First-principles data

HSE06 run on m-hafnia, Pd-for-Hf substitution, μ_tot(q = +2) = 2 μB, μ_tot(q = +1) = 1 μB (remark: the host itself traps this carrier about as well) finished: transition level above valence band (+2/+1) = 0.26 eV, transition level below conduction band (+2/+1) = 5.46 eV
r2SCAN run on Y-doped wurtzite GaN with Y on 33.3% of cation sites, (0001)-oriented film at +2% epitaxial strain, biaxial, one Ga₃₂Y₁₆N₄₈ special quasirandom structure, uniform switching through the hexagonal layered (h-BN-type) phase (remark: not checked against measurements) finished: switching barrier = 255.4 meV per formula unit, energy of the reversed state relative to the start, with the dopants left in place = -0.1 meV per formula unit